YCdGa in P63mc, at 4 GPa by PET-OMat-S (machine-learned potential) (remark: without LO-TO splitting) -> highest phonon wavenumber at q = 0 (without LO–TO splitting) 204 cm-1
ZnSnSb2 in I-42d, +3.6% biaxial strain in the (001) plane by DFT (PBEsol) (remark: without LO-TO splitting) -> highest phonon wavenumber at q = 0 (without LO–TO splitting) 187 cm-1